Calculated properties

## Mo3Ir2Cu3 [R32], neutral Cu vacancy, 32-atom cell, from the pure elements
r2SCAN+SOC results
remark: doubtful: it includes the strain energy of another functional's geometry
defect formation enthalpy ΔHf: 0.8 eV

## tetragonal Cd4STe3 [P-4m2, #115], S_Te^0 center (site 1 of 2), 32-atom supercell
HSE06 results
calculated max. energy gap near EF: 1.346 eV
calculated occupied-unoccupied gap: 1.346 eV

## monoclinic Sn3Ge4SeTe6 [Cm, #8], V_Ge^0 center (site 1 of 4), 42-atom supercell, referenced to the pure elements
PET-OMAD-S (machine-learned potential) results
remark: doubtful
defect formation enthalpy ΔHf: 0.1 eV

## rhombohedral Fe2PtNi [R-3m, #166]
PBEsol results
bulk modulus B0: 220 GPa